{"formula": "PdNi", "sg": "R-3m", "case": "initial structure: R-3m", "xc": "LDA", "density of states within about 0.2 eV of the Fermi energy [states/eV per atom]": 1.756, "Fermi-surface average of vF [10⁵ m/s]": 2.457, "spin polarization ratio near the Fermi energy [%]": -66.89, "largest on-site spin moment [Bohr magnetons]": 0.804}
{"formula": "ordered Ga0.75Al0.25", "sg": "I4/mmm", "case": "8 GPa", "xc": "PBEsol", "density of states within about 0.2 eV of the Fermi energy [states/eV per atom]": 0.396, "Fermi-surface average of vF [10⁵ m/s]": 14.65}
{"formula": "WAl2", "sg": "P6_222", "case": "fixed WSi2 cell", "xc": "r2SCAN", "density of states within about 0.2 eV of the Fermi energy [states/eV per atom]": 0.563, "c11 [GPa]": 478.8, "c12 [GPa]": 206.4, "c13 [GPa]": 139.5, "c33 [GPa]": 578.4, "c44 [GPa]": -189.0}
{"formula": "Cs3Rb", "sg": "Fm-3m", "case": "+2% biaxial strain in the (111) plane, other dimensions held", "xc": "PBE", "density of states within about 0.2 eV of the Fermi energy [states/eV per atom]": 1.095, "Fermi-surface average of vF [10⁵ m/s]": 4.557}
{"formula": "Mn3ZnN", "sg": "Pm-3m", "case": "fixed Ni3ZnN cell", "xc": "PBE", "density of states within about 0.2 eV of the Fermi energy [states/eV per atom]": 0.807, "spin polarization ratio near the Fermi energy [%]": -21.00, "largest on-site spin moment [Bohr magnetons]": 1.390, "experiment": "unstrained Mn3ZnN (cubic, Pm-3m): ordered moment = 0.617 μB (for Mn, 4.2 K, Mn I site)"}
{"formula": "LuHfNbAl", "sg": "Pmm2", "xc": "LAK", "density of states within about 0.2 eV of the Fermi energy [states/eV per atom]": 1.082, "Fermi-surface average of vF [10⁵ m/s]": 2.642}
{"formula": "Au2InSn", "sg": "P4/mmm", "xc": "WC", "remark": "doubtful", "density of states within about 0.2 eV of the Fermi energy [states/eV per atom]": 0.338}
{"formula": "cubic Laves phase TaCo2", "xc": "PBEsol", "density of states within about 0.2 eV of the Fermi energy [states/eV per atom]": 1.534, "spin polarization ratio near the Fermi energy [%]": -12.48, "largest on-site spin moment [Bohr magnetons]": 0.210}
{"formula": "ordered W0.5Mo0.5Co3", "sg": "P-6m2", "case": "ε_[11-20] = +3%, uniaxial", "xc": "LDA", "density of states within about 0.2 eV of the Fermi energy [states/eV per atom]": 0.923, "spin polarization ratio near the Fermi energy [%]": -4.53, "largest on-site spin moment [Bohr magnetons]": 0.247}
{"formula": "CaTaO3", "sg": "Pm-3m", "case": "uniaxially strained by +1.5% along [110], zero transverse strain", "xc": "PBE", "density of states within about 0.2 eV of the Fermi energy [states/eV per atom]": 0.231}
{"formula": "HfPd2Te4Se2", "sg": "P3m1", "case": "+1.6% biaxial strain in the (0001) plane", "xc": "LDA", "density of states within about 0.2 eV of the Fermi energy [states/eV per atom]": 0.478}
{"formula": "ZnHgF3", "sg": "R-3c", "xc": "r2SCAN", "density of states within about 0.2 eV of the Fermi energy [states/eV per atom]": 0.472}
{"formula": "WAsBr", "sg": "P-6m2", "case": "2 GPa", "xc": "rev-vdW-DF2", "density of states within about 0.2 eV of the Fermi energy [states/eV per atom]": 0.743}
{"formula": "MnFe2Co", "sg": "P2/m", "case": "+1% isotropic strain within the (001) plane", "xc": "PBE", "density of states within about 0.2 eV of the Fermi energy [states/eV per atom]": 1.182, "spin polarization ratio near the Fermi energy [%]": 36.41, "largest on-site spin moment [Bohr magnetons]": 2.320, "strain energy Es [meV/atom]": 2.016, "average of the two in-plane principal stresses (tension taken as positive) [GPa]": 2.863}
{"formula": "TaSiC2", "sg": "P6_3mc", "case": "ε_[1-100] = -1.5%, uniaxial", "xc": "PBEsol", "density of states within about 0.2 eV of the Fermi energy [states/eV per atom]": 0.365, "strain energy Es [meV/atom]": 2.914, "stress along the uniaxial loading direction (positive for tension) [GPa]": -5.032}
{"formula": "Hf2TaNbC4", "sg": "C2/m", "case": "-1.5% isotropic strain within the (001) plane", "xc": "BLYP", "density of states within about 0.2 eV of the Fermi energy [states/eV per atom]": 0.293}
{"formula": "PbAl2TiO6", "sg": "P-3m1", "xc": "LDA", "density of states within about 0.2 eV of the Fermi energy [states/eV per atom]": 0.401, "largest on-site spin moment [Bohr magnetons]": 0.000}
{"formula": "RuCoSi4", "sg": "R-3m", "case": "6 GPa", "xc": "PBE", "density of states within about 0.2 eV of the Fermi energy [states/eV per atom]": 0.329}
{"formula": "TiSi", "sg": "Cmmm", "xc": "PBE", "density of states within about 0.2 eV of the Fermi energy [states/eV per atom]": 0.583, "Fermi-surface average of vF [10⁵ m/s]": 4.376}
{"formula": "L12 Pt3In", "xc": "PW91", "density of states within about 0.2 eV of the Fermi energy [states/eV per atom]": 0.778, "Fermi-surface average of vF [10⁵ m/s]": 3.856}
{"formula": "NbWS4", "sg": "Cm", "case": "+1.2% biaxial strain in the (100) plane", "xc": "GFN1-xTB (tight binding)", "density of states within about 0.2 eV of the Fermi energy [states/eV per atom]": 0.772, "average of the two in-plane principal stresses (tension taken as positive) [GPa]": 2.091}
{"formula": "Pd4Bi3Sb", "sg": "P-6m2", "xc": "PBE", "density of states within about 0.2 eV of the Fermi energy [states/eV per atom]": 0.490}
{"formula": "VRh3", "sg": "Pm-3m", "case": "ε_[001] = +2.4%, uniaxial", "xc": "PBEsol", "density of states within about 0.2 eV of the Fermi energy [states/eV per atom]": 0.626, "Fermi-surface average of vF [10⁵ m/s]": 4.650, "strain energy Es [meV/atom]": 7.896, "stress along the uniaxial loading direction (positive for tension) [GPa]": 7.957}
{"formula": "CoAuCu2Sn4", "sg": "P3m1", "case": "4.5 GPa", "xc": "PBEsol", "density of states within about 0.2 eV of the Fermi energy [states/eV per atom]": 0.408}